When the etch step *Ga + *AsH2 + HF(g) → *Ga-F + AsH3(g) (HF turning AsH2 into AsH3; once the site has reacted with 1 HF) on GaAs(110), with one OH on each top Ga and one H on each top As (1.35 nm² surface cell) is calculated with ωB97M-V//r2SCAN+rVV10 (remark: not checked against measurements; the surface is metastable, as it has a lower form), the adsorption energy before reaction (negative if bound) is -0.84 eV. We ran ωB97M-V//r2SCAN+rVV10 on AlEt3 adsorbed on bare InP(110) (molecularly adsorbed at 0.68 per nm²) (remark: the same calculation in r2SCAN+rVV10 missed its lab check; counts from the monomer, though the vapour can be largely dimers) and found that its adsorption energy (negative if bound) is -1.71 eV.